Calculated properties

1. Ti3SnO8 [P2]: r2SCAN meta-GGA calculated minimum direct energy gap 3.01 eV